Calculated properties

We ran PBEsol on Na₃TeF (space group Pm-3m, no. 221) and found that its atomic volume is 20 Å³ per atom. When BaAu₂SiTe₃Se (space group P1, no. 1) (+1.6% [100] uniaxial strain, lateral dimensions fixed) is calculated with HSE06, the calculated band gap is 1.5 eV. When ZrIr₂Zn (space group P4/mmm, no. 123) is calculated with vdW-DF3-opt1, the ΔEf is -0.7 eV per atom. When In₂GaAlSb₄ (space group P-4m2, no. 115) is calculated with r²SCAN, the ΔEf is -0.2 eV per atom. When MgTlO₆I (space group P312, no. 149) is calculated with r²SCAN, the ΔEf is -1.1 eV per atom. When NbSiP (space group P4/nmm, no. 129) is calculated with PBEsol, the atomic volume is 15 Å³ per atom. We ran r²SCAN on Cu₂HgGeS₂Te₂ (space group C2, no. 5) (-1% (010) biaxial strain) and found that its atomic volume is 24 Å³ per atom. When Pd2Ni4ZnCd5 (space group I4/mmm) is calculated with r²SCAN, the lowest Γ-point phonon frequency excluding acoustic modes (imaginary reported as negative) is 72.21 1/cm. We ran PBEsol on TiNi₃In₂ (space group P4/mmm, no. 123) and found that its near-Fermi-level density of states (DOS, window half-width ≈ 0.2 eV) is 0.382 states/eV per atom, its Hill-averaged shear modulus GH is 56.33 GPa, its VRH Young's modulus is 149.8 GPa, its C11 is 198.1 GPa, its C12 is 139.7 GPa and its C13 is 109.6 GPa. When LiLaO2 (space group R-3m) is calculated with PBEsol, the lowest Γ-point phonon frequency excluding acoustic modes (imaginary reported as negative) is 162.3 1/cm, the average high-frequency dielectric constant is 3.604, the long-wavelength refractive index n∞ averaged over polarisation directions is 1.899 and the birefringence Δn (ne − no) is -0.280. We ran rVV10 on TiPt₂S₃Se₃ (space group P3m1, no. 156) and found that its atomic volume is 21 Å³ per atom. When Nb₂WMo (space group Cmm2, no. 35) is calculated with PBEsol (remark: without LO-TO splitting), the highest optical phonon frequency at Γ is 239 1/cm. When La2YCd3 (space group P-3m1) is calculated with PBEsol, the atomic volume is 28 Å³ per atom. We ran LDA on NbRuCu₄ (space group F-43m, no. 216) and found that its atomic volume is 12 Å³ per atom. We ran PBEsol on ZnCdGeSiAs4 (space group I-4) and found that its atomic volume is 23 Å³ per atom. We ran PET-MAD-S 1.6 (machine-learned potential) on BaGe₃Si (space group I4mm, no. 107) (remark: doubtful: it relaxed to a cell whose proportions differ from the given one's by over 8%) and found that its Hill-averaged shear modulus GH is 9.60 GPa, its VRH Young's modulus is 26.97 GPa, its C11 is 78.39 GPa, its C12 is 47.10 GPa, its C13 is 37.06 GPa and its C33 is 48.60 GPa. We ran LDA on ZnAlB₄ (space group P6/mmm, no. 191) (remark: doubtful: it includes the strain energy of another functional's geometry) and found that its ΔEf is 0.1 eV per atom. We ran r²SCAN on Al5P4As (space group I-4) (remark: doubtful) and found that its average electron effective mass is 0.32 m_e. We ran r²SCAN on WAs₂ (space group C2/m, no. 12) (+3% [010] uniaxial strain, lateral dimensions fixed) and found that its near-Fermi-level density of states (DOS, window half-width ≈ 0.2 eV) is 0.406 states/eV per atom, its energy relative to the unstrained structure is 10.73 meV per atom and its stress along the uniaxial loading direction (positive for tension) is 6.315 GPa. When NbV₂Al (space group I4/mmm, no. 139) is calculated with PBEsol, the B0 is 161 GPa. When SnSiGe₂ (space group Fmm2, no. 42) (+3% (010) biaxial strain) is calculated with r²SCAN, the distance from silicon to the furthest atom in its first coordination sphere is 2.616 Å and the εzz (z normal to the (010) plane) is -2.593 %. When AgCuHgSnTe4 (space group I-4) (at 6 GPa) is calculated with HSE12s, the calculated band gap is 0.5 eV. When Rb₂H₂Se (space group C2/c, no. 15) is calculated with r²SCAN, the Se-site bond length averaged over the 10 nearest neighbours is 3.503 Å. When CaV₂Ga₄ (space group I4/mmm, no. 139) is calculated with PET-OMAD-S (machine-learned potential), the B0 is 105 GPa. When MgSe (space group P4₂/mnm, no. 136) (+1.12% [001]/[110] shear strain) is calculated with PBEsol (remark: without LO-TO splitting), the highest optical phonon frequency at Γ is 310 1/cm. We ran r²SCAN on YSc₂InN₄ (space group I-4m2, no. 119) (-1.6% (001) biaxial strain) and found that its εzz (z normal to the (001) plane) is 1.146 %. We ran MACE-MPA-0 (machine-learned potential) on Sc₃NiAl₃Si₂ (space group P-62m, no. 189) and found that its ΔEf is -0.8 eV per atom. When ZrAu (space group P4/mmm, no. 123) (with the lattice vectors of TiAu) is calculated with PBEsol, the ab-plane ρ × λ is 5.324 10⁻¹⁶ Ω m² and the bulk resistivity × MFP, c direction is 7.383 10⁻¹⁶ Ω m². When TiGe₂ (space group I4/mmm, no. 139) is calculated with PBEsol, the lowest Γ-point phonon frequency excluding acoustic modes (imaginary reported as negative) is 137.9 1/cm. When BiSb₃O₆ (space group Pc, no. 7) is calculated with LDA (remark: doubtful: it includes the strain energy of another functional's geometry), the ΔEf is -1.6 eV per atom. When Sr3Li2Mg2P4 (space group P-3m1) is calculated with PBEsol, the lowest Γ-point phonon frequency excluding acoustic modes (imaginary reported as negative) is 71.67 1/cm. We ran PBEsol on BaN₂ (space group C2/c, no. 15) (remark: without LO-TO splitting) and found that its highest optical phonon frequency at Γ is 1602 1/cm.